Simulation summary

ωB97X-D3(BJ) gives gaseous ScCl (name: scandium monochloride) (remark: a ground state's spin is unsure) a Sc–Cl separation of 2.260 angstrom.
ωB97X-D3(BJ) predicts that gaseous ScCl2(NHMe) (name: dichloro(methylamido)scandium) has a distance between the central Sc atom and a coordinating Cl atom of 2.306 angstrom, a Sc–N separation of 1.933 angstrom, a θ_Cl-Sc-Cl of 129 deg, a smallest angle between Sc–Cl and Sc–N bonds at the same Sc atom of 115 deg and a max. bond angle Cl-Sc-N of 116 deg.
ωB97X-D3(BJ) gives the reactant adduct in the vapor-phase ligand-exchange step ScCl3 + SiH2I2 → ScCl2I + SiH2ClI (spin-zero state) a scandium–chlorine distance for the bond that the reaction cleaves of 2.30 angstrom, a Mayer bond index of the Sc-Cl bond that the reaction cleaves of 0.98, a silicon–iodine distance for the bond that the reaction cleaves of 2.47 angstrom, a Mayer bond index of the Si-I bond that the reaction cleaves of 0.96, a d(Sc–I) for the bond formed by the reaction of 2.86 angstrom and a Mayer bond order (MBO) of the Sc–I bond created during the reaction of 0.49.